Computed values

| compound | symmetry | method | remark | energy of formation [eV per atom] |
|---|---|---|---|---|
| Cu2PbSnSeTe3 | Ama2 | GGA-PBEsol | - | -0.11 |
| Mo3WTe8 | Imm2 | r²SCAN+rVV10 | - | -0.25 |
| SrAg2IrF8 | P2/m, #10 | LDA | doubtful: it includes the strain energy of another functional's geometry | -2.24 |
| Cr2NiSn3 | Cmmm, #65 | HSE | doubtful | 0.00 |